Calculations on MoGeO2 (R-3m) (uniaxial strain ∥ [11-20]: -1%) with rMS-RPBEl yield a ⟨vF⟩ of 6.307 10⁵ m/s. Calculations on BaAlZn2 (Fm-3m) with MN15-L yield a ⟨vF⟩ of 8.541 10⁵ m/s. Calculations on ZnNbPt2 (P4/mmm) with LAK (remark: doubtful) yield a ⟨vF⟩ of 6.023 10⁵ m/s. With r2SCAN+SOC, we obtain for LaYCu2 (P4/mmm) (remark: doubtful) a ⟨vF⟩ of 4.705 10⁵ m/s.